According to DFT (r2SCAN), A15 Zr3Au [No. 223] has an optical reflectivity R at 450 nm of 59 %, an optical reflectivity R at 550 nm of 70 %, an optical reflectivity R at 633 nm of 71 % and an optical reflectivity R at 650 nm of 72 %.
According to r2SCAN+rVV10 shifted to the HSE06 gap, Tl3Ce2NpSe6 [No. 12] has a refractive index at 589 nm normal to the ab plane of 2.62, a n (E ∥ a, λ = 589 nm) of 2.72 and an index of refraction along b at a wavelength of 589 nm of 2.72.
At the DFT (r2SCAN) level, RaCuScS3 [No. 63] shows a valence-band separation Ev1 − Ev2 of 0.11 eV.
According to r2SCAN+rVV10, PbCm2Br2 [P-3m1] has an effective mass of holes in the a–b plane of 0.73 m_0 and a hole effective mass along [001] of 17 m_0.
At the DFT (r2SCAN) level, GaAm2SbO7 [No. 74] shows a valence band edge splitting ΔEv between spin channels of 2.17 eV and a CBM offset between the two spin channels of 0.76 eV.
According to DFT (r2SCAN), Sr3ZnGa2 [No. 65] has an atomic volume of 29.3 Å3/atom.
According to r2SCAN+U, Li2CuCo(PO4)2 [No. 11] has a total magnetic moment per atom of 0.00 Bohr magnetons per atom.
At the DFT (r2SCAN) level, TiAgAl2 [No. 123] shows an intraband plasma frequency of 4.54 eV, a root-mean-square Fermi velocity of 5.24 ×10⁵ m/s, a figure of merit ρ0λ of 13.6 ×10⁻¹⁶ Ω m², a minimum plasma energy ħω_p of 4.16 eV, a highest plasma frequency ωp in any direction of 5.22 eV and a product of resistivity and electron mean free path along the most favourable axis of 9.96 ×10⁻¹⁶ Ω m².
At the DFT (r2SCAN) level, Ca2(O2)F2 [No. 12] shows a 2p orbital population per O atom (occupied states) of 4.7, an occupied O 2p band centre relative to the VBM of -3.23 eV, a 2p orbital population per F atom (occupied states) of 5.8 and an occupied F 2p band centre relative to the VBM of -4.49 eV.
At the DFT (r2SCAN) level, Ba5Sr12Ca [No. 65] (remark: metallic, and in good metals electrons carry most of the heat) shows a K/μ of 1.73, a longitudinal elastic wave velocity (vl) of 2.66 km/s, a shear wave velocity of 1.52 km/s, an average acoustic velocity of 1.69 km/s, a Debye temperature of 130 K and a κL,min of 0.21 W/(m·K).
According to DFT (r2SCAN), YAuAl3 [I4mm] has a ⟨q_Bader⟩(Y) of 1.67 e, a ⟨q_Bader⟩(Au) of -3.30 e and a ⟨q_Bader⟩(Al) of 0.54 e.
At the DFT (r2SCAN) level, Y2ScCu4Ge4 [No. 71] shows a real permittivity ε′ at 633 nm of 5.1 and an imaginary permittivity ε″ at 633 nm of 20.
According to DFT (r2SCAN), BaMg3Rh2 [No. 63] has an E_f of -0.31 eV per atom.
At the DFT (r2SCAN) level, MgTiIrPt [No. 216] shows a Mg–Ir nearest-neighbor distance of 2.70 Å, a Mg–Pt nearest-neighbor distance of 2.70 Å and a Ti–Ir nearest-neighbor distance of 2.70 Å.
According to DFT (r2SCAN), SnP4O12 [No. 15] has a ⟨q_Bader⟩(Sn) of 2.78 e, a ⟨q_Bader⟩(P) of 3.87 e and a ⟨q_Bader⟩(O) of -1.52 e.
At the DFT (r2SCAN) level, Ta2Co12P7 [No. 174] shows an elastic stiffness C11 of 399 GPa, an elastic stiffness C12 of 187 GPa, an elastic stiffness C13 of 172 GPa, an elastic stiffness C33 of 367 GPa and an elastic stiffness C44 of 122 GPa.